Calculated properties

α-cristobalite SiO₂(101) slab bearing 4.9 single silanols (≡Si-OH) per square nanometer of surface, band of the Mo-Cl stretch of Cl bonded to Mo (one mode per cell) at the reacting site after the step O-MoCl4* + H2O → O-MoCl3(OH)* + HCl (earlier: MoCl5 binds at O-H and loses Cl as HCl), cell covering 1.6 square nanometres / r2SCAN+rVV10 (remark: the product may have lower forms) / mean length of the stretching bonds: 2.268 Å / Cartesian force constant between the bond's two atoms (along the bond): 13.9 eV/Å²